First-principles data

gas-phase dissociative ionization e⁻ + BH2(NEt2) → BH(NEt2)⁺ + H + 2 e⁻; PBE0-D3(BJ)//ωB97X-D3(BJ) (remark: not checked against measurements); E_th (thermochemical, 0 K) 10.46 eV
Rh(NH₂)(g) + e⁻ → Rh(g) + NH₂⁻(g); ωB97M-V//ωB97X-D3(BJ) (remark: not checked against measurements; a ground state's spin is unsure; an atom's spin-orbit lowering may be too small); E_th (thermochemical, 0 K) 2.07 eV
gas-phase dissociative ionization e⁻ + SnMe2Et → SnMeEt + CH3⁺ + 2 e⁻; PBE0-D3(BJ)//ωB97X-D3(BJ) (remark: not checked against measurements); E_th (thermochemical, 0 K) 11.69 eV
the gas-phase dissociative ionization e⁻ + MoOCl2 → MoOCl + Cl⁺ + 2 e⁻; r2SCAN-D4//ωB97X-D3(BJ) (remark: not checked against measurements); E_th (thermochemical, 0 K) 17.48 eV